DFT results

| formula | symmetry | method | remark | enthalpy of mixing ΔH_mix from the I4/mmm end members CoPt₄ and CuPt₄ [meV atom⁻¹] |
|---|---|---|---|---|
| CoCuPt8 | Cmmm | HSE06 | doubtful | -11.82 |